Computed values

Formula	Space group	Case	Functional	Remark	Result
Au5Ag	-	(10-10)-oriented slab, about 9 Å thick ({11-20} on the underlying hexagonal axes), with Ni for the outermost Au	PBEsol	-	density of states within about 0.2 eV of the Fermi energy 1.211 states/eV per atom; spin polarization near EF -63.61 %; max. atomic spin moment ms 0.664 Bohr magnetons
Ba3Cu2O6	I4/mmm	(101) surface plane, 11.5 Å film	vdW-DF-cx	-	density of states within about 0.2 eV of the Fermi energy 0.770 states/eV per atom
YPd2Si2	I4/mmm	-	r2SCAN+SOC	-	density of states within about 0.2 eV of the Fermi energy 0.463 states/eV per atom
Sb5Se5S2	C2/m	(100) surface plane, 6.6 Å film	r²SCAN	doubtful	density of states within about 0.2 eV of the Fermi energy 0.250 states/eV per atom
Au3Al2	R-3m	(0001) surface plane, 10.3 Å film	LDA	-	density of states within about 0.2 eV of the Fermi energy 0.307 states/eV per atom
Pd4Ge	Cmmm	(100) surface, 4.0 Å film	PBEsol	doubtful	density of states within about 0.2 eV of the Fermi energy 0.733 states/eV per atom
Sr2Pd4P3	I-4m2	(100) surface plane, 4.2 Å film	r²SCAN	-	density of states within about 0.2 eV of the Fermi energy 0.476 states/eV per atom
MnSnSe4	P2/m	-	rVV10	-	density of states within about 0.2 eV of the Fermi energy 0.290 states/eV per atom; spin polarization near EF -0.54 %; G_VRH 13.92 GPa; Hill Young's modulus EH 37.03 GPa; max. atomic spin moment ms 2.934 Bohr magnetons; ν_VRH 0.330
AuAsTe	-	(010)-oriented slab, about 8 Å thick (on the ordered crystal's own axes), with P for the outermost As	HSE06	-	density of states within about 0.2 eV of the Fermi energy 0.276 states/eV per atom
Nb2In5	P4/mbm	(100) surface plane, 5.0 Å film	rev-vdW-DF2	-	density of states within about 0.2 eV of the Fermi energy 0.954 states/eV per atom
CaYRh2	P4/mmm	(110) surface, 9.5 Å film	HSE03	-	density of states within about 0.2 eV of the Fermi energy 0.531 states/eV per atom
TaSSe	R3m	sheet, 4 layers	rev-vdW-DF2	-	density of states within about 0.2 eV of the Fermi energy 0.794 states/eV per atom
Sn4BiTe5	I4/m	(110) surface, 21.1 Å film	r2SCAN+SOC	doubtful	density of states within about 0.2 eV of the Fermi energy 0.254 states/eV per atom
Ta2AuAl	-	(110) film, about 8 Å thick	r²SCAN	-	density of states within about 0.2 eV of the Fermi energy 0.703 states/eV per atom
CoNiCu2	P3m1	(11-20) surface, 5.0 Å film	PBEsol	-	density of states within about 0.2 eV of the Fermi energy 0.997 states/eV per atom; spin polarization near EF -66.72 %; max. atomic spin moment ms 1.879 Bohr magnetons
V3Cu2	I4/mmm	-	HSE06	-	density of states within about 0.2 eV of the Fermi energy 0.510 states/eV per atom